Simulation summary

4H-carborundum in P6_3mc, interstitial Cu atom (Cu_i), 4H polytype, charge +1, atom: Cu with 4 C at 1.96 to 1.97 Å and 6 Si at 2.30 Å, part of the defect
functional: r2SCAN ΔSCF
remark: such values missed their lab check, which had only other elements
core-level Cu 2p binding-energy shift (relative to Cu on Si's site at charge -3): 4.82 eV
initial-state part of the Cu 2p shift (relative to Cu on Si's site at charge -3): 4.47 eV
final-state (screening) part of the Cu 2p shift (relative to Cu on Si's site at charge -3): 0.35 eV

elemental silicon (Si), defect pair of an interstitial Cu atom and substitutional In (Cu_i–In_Si), charge 0, atom: Cu with 9 Si at 2.41 to 2.85 Å and 1 In at 2.69 Å, part of the defect
functional: HSE06 ΔSCF on r2SCAN geometries
remark: such values missed their lab check, which had only other elements; one k-point can split like atoms by about 0.3 eV
core-level Cu 2p binding-energy shift (relative to interstitial Cu at charge +1): -0.52 eV

dicopper oxide (Cu2O) in Pn-3m, interstitial H atom (H_i), charge +1, atom: Cu with 2 O at 1.88 to 1.93 Å and 5 Cu at 2.40 to 2.50 Å, part of the defect
functional: r2SCAN ΔSCF
remark: such values missed their lab check, which had only other elements
core-level Cu 2p binding-energy shift (relative to the perfect crystal): 0.96 eV
initial-state part of the Cu 2p shift (relative to the perfect crystal): 0.87 eV
final-state (screening) part of the Cu 2p shift (relative to the perfect crystal): 0.09 eV

monoclinic hafnium dioxide in P2_1/c, interstitial Cu atom (Cu_i), charge -1, atom: Cu with 4 O at 1.95 to 2.38 Å and 5 Hf at 2.54 to 2.81 Å, part of the defect
functional: PBEsol ΔSCF on r2SCAN geometries
remark: such values missed their lab check, which had only other elements
core-level Cu 2p binding-energy shift (relative to Cu on Hf's site at charge -3): 2.29 eV

gallium monoarsenide (GaAs), interstitial Cu atom (Cu_i), charge +1, atom: Cu with 4 As at 2.50 to 2.51 Å and 6 Ga at 2.87 to 2.89 Å, part of the defect
functional: PBEsol ΔSCF on r2SCAN geometries
remark: such values missed their lab check, which had only other elements; one k-point can split like atoms by about 0.3 eV
core-level Cu 2p binding-energy shift (relative to Cu on Ga's site at charge -2): 1.50 eV